First-principles data

LaScTiIr2 (#119) by GGA-PBEsol -> atomic volume 20.4 Å³ per atom
KSrNb2O6F (#71), Ti-on-Nb substitution, 1 in 8 by HISS -> calculated largest spacing between adjacent energy levels near the Fermi level 3.771 eV, calculated HOMO-LUMO gap 0.000 eV
chalcopyrite CuGaTe2 (#122) by HSE06+SOC -> calculated largest spacing between adjacent energy levels near the Fermi level 1.109 eV, calculated HOMO-LUMO gap 1.109 eV; vs expt.: band gap 1.23 eV (chalcopyrite)
TaWSe3Te (Imm2) by r²SCAN -> DOS within ~0.4 eV of E_F 0.425 states/eV per atom
GaP (#136) by LMBJ -> calculated largest spacing between adjacent energy levels near the Fermi level 2.028 eV, calculated HOMO-LUMO gap 2.028 eV; vs expt.: GaP (phase not stated): band gap 2.26 eV (indirect, approximate)
B2 TiRu (#221) by PBEsol+DMFT -> max. long-lived d moment (PM state) 0.000 Bohr magnetons, maximum instantaneous local moment of a d shell 1.555 Bohr magnetons
AgCu5Zn4(110) surface (#123), 8.3 Å film by GGA-PBEsol (remark: doubtful: the cells may differ in a second way, such as a distortion that only some of them made, so their differences needn't come from the stated change) -> E_vac − E_F 4.60 eV
Fr3CsH4O4 (P1) by GGA-PBEsol -> polycrystalline shear modulus in the Voigt-Reuss-Hill approximation 10.97 GPa, aggregate Young's modulus Y (VRH) 28.40 GPa, maximum zone-centre phonon frequency ω_max of the modelled cell 3333 1/cm, alloy formation enthalpy from the Cmc21 parent compounds FrHO and CsHO 0.924 meV per atom, polycrystalline Poisson's ratio ν (Hill average) 0.295, polycrystalline longitudinal sound velocity 2.402 km/s
Hf2V3Fe (#194) by BEEF-vdW -> DOS within ~0.4 eV of E_F 1.047 states/eV per atom
Y2GaSi2 (#127), neutral antisite Si on the Ga sublattice, 30-atom cell, from the pure elements by r2SCAN+SOC (remark: doubtful: it includes the strain energy of another functional's geometry) -> defect formation energy 0.63 eV
LaFeCN (#129) by r2SCAN+rVV10 -> DOS within ~0.4 eV of E_F 0.388 states/eV per atom
Sr2CaMg3(110) surface (#123), 8.6 Å film by HSE06 (remark: doubtful: it includes the strain energy of another functional's geometry) -> surface energy 0.52 J/m^2